Calculated properties

formula	symmetry	functional	remark	result	measured
Y2TaS5	Pnma	r²SCAN+rVV10	the magnetic order is undecided	largest atom-resolved magnetic moment 0.50 μB; net magnetization 0.07 T; absolute value of the spin polarization at E_F 96 %; magnetic energy difference ΔE = E_other − E_FM (lowest-energy other order) 2 meV per magnetic atom	-
orthorhombic SrCuMn2O5	Pnma, #62	r²SCAN+U	-	largest atom-resolved magnetic moment 3.30 μB; net magnetization 0.78 T; magnetic energy difference ΔE = E_other − E_FM (lowest-energy other order) -52 meV per magnetic atom	-
trigonal PdCrSe3	P3, #143	r²SCAN+rVV10	the magnetic order is undecided	largest atom-resolved magnetic moment 2.98 μB; net magnetization 0.35 T; absolute value of the spin polarization at E_F 81 %; magnetic energy difference ΔE = E_other − E_FM (lowest-energy other order) 1.7 meV per magnetic atom	-
tetragonal K2MgMn2P2F2	I4/mmm, #139	r2SCAN	-	largest atom-resolved magnetic moment 3.87 μB; net magnetization 0.00 T; magnetic energy difference ΔE = E_other − E_FM (lowest-energy other order) -522 meV per magnetic atom	-
triclinic CuZr2O5	P-1, #2	r2SCAN	-	largest atom-resolved magnetic moment 0.61 μB; net magnetization 0.00 T; magnetic energy difference ΔE = E_other − E_FM (lowest-energy other order) -60.1 meV per magnetic atom	-
triclinic SrFe6Sb	P-1, #2	r2SCAN	-	largest atom-resolved magnetic moment 2.95 μB; absolute value of the spin polarization at E_F 65 %	-
rutile MnF2	-	HSE06	-	largest atom-resolved magnetic moment 4.28 μB; net magnetization 0.00 T; magnetic energy difference ΔE = E_other − E_FM (lowest-energy other order) -22 meV per magnetic atom	ordered moment 5 μB (rutile, for Mn)
orthorhombic Zr3O7	Pmmn, #59	r²SCAN+rVV10	-	largest atom-resolved magnetic moment 0.56 μB; net magnetization 0.00 T; magnetic energy difference ΔE = E_other − E_FM (lowest-energy other order) -13 meV per magnetic atom	-
tetragonal Ru2WO6	P4_2/mnm, #136	HSE06	the magnetic order is undecided	largest atom-resolved magnetic moment 0.62 μB; net magnetization 0.00 T; magnetic energy difference ΔE = E_other − E_FM (lowest-energy other order) -42 meV per magnetic atom	-
hexagonal CoNiP	P-62m	r2SCAN	the magnetic order is undecided	largest atom-resolved magnetic moment 0.49 μB; net magnetization 0.00 T; absolute value of the spin polarization at E_F 0.00 %; magnetic energy difference ΔE = E_other − E_FM (lowest-energy other order) -2.4 meV per magnetic atom	-
triclinic Sr3CoNbN4	P-1, #2	r2SCAN	-	largest atom-resolved magnetic moment 1.41 μB; net magnetization 0.00 T; absolute value of the spin polarization at E_F 44 %	-
CaCr2S4	Pnma	r2SCAN	-	largest atom-resolved magnetic moment 2.75 μB; net magnetization 0.00 T; magnetic energy difference ΔE = E_other − E_FM (lowest-energy other order) -5 meV per magnetic atom	-
cubic Mn2WGa	Fm-3m, #225	r2SCAN	-	largest atom-resolved magnetic moment 3.26 μB; net magnetization 1.09 T; absolute value of the spin polarization at E_F 15 %; magnetic energy difference ΔE = E_other − E_FM (lowest-energy other order) 104 meV per magnetic atom	-
Sc3ZrN	P2/m	r2SCAN	the magnetic order is undecided	largest atom-resolved magnetic moment 0.47 μB; net magnetization 0.12 T; absolute value of the spin polarization at E_F 12 %; magnetic energy difference ΔE = E_other − E_FM (lowest-energy other order) 0.0 meV per magnetic atom	-
monoclinic PdGa2O3	Pm, #6	r2SCAN	the magnetic order is undecided	largest atom-resolved magnetic moment 0.28 μB; net magnetization 0.02 T; absolute value of the spin polarization at E_F 12 %; magnetic energy difference ΔE = E_other − E_FM (lowest-energy other order) 0.0 meV per magnetic atom	-
rhombohedral Y2FeS4	R-3m, #166	r²SCAN+rVV10	the magnetic order is undecided	largest atom-resolved magnetic moment 3.53 μB; net magnetization 0.30 T; magnetic energy difference ΔE = E_other − E_FM (lowest-energy other order) 0.0 meV per magnetic atom	-
tetragonal NiTeO4	I4_1md, #109	r²SCAN+U	-	largest atom-resolved magnetic moment 1.69 μB; net magnetization 0.00 T; magnetic energy difference ΔE = E_other − E_FM (lowest-energy other order) -24 meV per magnetic atom	-
monoclinic CoPd7Ga4	Pm, #6	LDA	the magnetic order is undecided	largest atom-resolved magnetic moment 0.53 μB; net magnetization 0.00 T; absolute value of the spin polarization at E_F 0.00 %; magnetic energy difference ΔE = E_other − E_FM (lowest-energy other order) -2 meV per magnetic atom	-
monoclinic Mn2CrSbS6	Cm, #8	r²SCAN+rVV10	-	largest atom-resolved magnetic moment 3.92 μB; net magnetization 0.65 T; absolute value of the spin polarization at E_F 100 %; magnetic energy difference ΔE = E_other − E_FM (lowest-energy other order) 22 meV per magnetic atom	-
hexagonal CsVF3	P6_3/mmc, #194	r²SCAN+U	-	largest atom-resolved magnetic moment 2.21 μB; net magnetization 0.00 T; magnetic energy difference ΔE = E_other − E_FM (lowest-energy other order) -116.4 meV per magnetic atom	-
monoclinic Sr3Co2O5(OH)2·2H2O	C2, #5	r²SCAN+U+rVV10	-	largest atom-resolved magnetic moment 2.79 μB; net magnetization 0.00 T	-
triclinic CuCrTiO4	P-1, #2	r²SCAN+U	the magnetic order is undecided	largest atom-resolved magnetic moment 2.46 μB; net magnetization 0.00 T; magnetic energy difference ΔE = E_other − E_FM (lowest-energy other order) -2 meV per magnetic atom	-
trigonal Fe3Ga5O12	P-3m1, #164	r2SCAN	-	largest atom-resolved magnetic moment 3.97 μB; net magnetization 0.00 T; magnetic energy difference ΔE = E_other − E_FM (lowest-energy other order) -282 meV per magnetic atom	-
triclinic RuWO5	P-1, #2	r²SCAN+rVV10	-	largest atom-resolved magnetic moment 0.98 μB; net magnetization 0.00 T; absolute value of the spin polarization at E_F 0.00 %; magnetic energy difference ΔE = E_other − E_FM (lowest-energy other order) -17 meV per magnetic atom	-
tetragonal NbCrPt5	I4/mmm, #139	r2SCAN	the magnetic order is undecided	largest atom-resolved magnetic moment 3.19 μB; net magnetization 0.18 T; absolute value of the spin polarization at E_F 28 %; magnetic energy difference ΔE = E_other − E_FM (lowest-energy other order) -211 meV per magnetic atom	-
orthorhombic Mg2HfV2O6	Pnma, #62	r²SCAN+U	-	largest atom-resolved magnetic moment 2.12 μB; net magnetization 0.00 T; magnetic energy difference ΔE = E_other − E_FM (lowest-energy other order) -177 meV per magnetic atom	-
monoclinic Cr2SnGe	P2_1/m, #11	r2SCAN	-	largest atom-resolved magnetic moment 2.97 μB; net magnetization 0.00 T; absolute value of the spin polarization at E_F 0.00 %	-
monoclinic Ca2NiMoO6	P2_1/c, #14	r2SCAN	-	largest atom-resolved magnetic moment 1.62 μB; net magnetization 0.00 T; magnetic energy difference ΔE = E_other − E_FM (lowest-energy other order) -29 meV per magnetic atom	-
orthorhombic BaNiInO4	Pmmn, #59	r²SCAN+U	the magnetic order is undecided	largest atom-resolved magnetic moment 1.13 μB; net magnetization 0.11 T; magnetic energy difference ΔE = E_other − E_FM (lowest-energy other order) 0.0 meV per magnetic atom	-
monoclinic SrNb2	P2_1/m, #11	r2SCAN	-	largest atom-resolved magnetic moment 0.08 μB; net magnetization 0.01 T; absolute value of the spin polarization at E_F 6 %; magnetic energy difference ΔE = E_other − E_FM (lowest-energy other order) 114 meV per magnetic atom	-
tetragonal YMo2Mn	P4/nmm, #129	r2SCAN	-	largest atom-resolved magnetic moment 3.28 μB; net magnetization 0.26 T; absolute value of the spin polarization at E_F 21 %	-
orthorhombic Cr14Ni3Al4B14	Cmmm, #65	r2SCAN	-	largest atom-resolved magnetic moment 0.70 μB; net magnetization 0.00 T; absolute value of the spin polarization at E_F 0.00 %; magnetic energy difference ΔE = E_other − E_FM (lowest-energy other order) -4 meV per magnetic atom	-